Crystal & Space group & Functional & Static dielectric constant \\
\hline
Ca4P2O & I4/mmm & DFT-r2SCAN & 25.1 \\